Calculated properties

MS-PBEl run on MgPtSn [P-62m], (10-10) face, 4.3 Å slab (remark: doubtful: it includes the strain energy of another functional's geometry) finished: surface energy per unit area = 1.10 J m-2
TM run on AgMnO2 [C2/m], (010) face, 8.6 Å slab (remark: not the ground state) finished: largest local spin magnetic moment μ_spin = 3.686 Bohr magnetons
DFT (r2SCAN) run on ZrTi2Ni9 [C2/m] finished: DOS within ~0.4 eV of E_F = 0.308 states/eV per atom
DFT-PBEsol run on RbCdBiBrCl5 [P1] (remark: doubtful) finished: harmonic mean of the directional hole effective masses = 6.073 m_0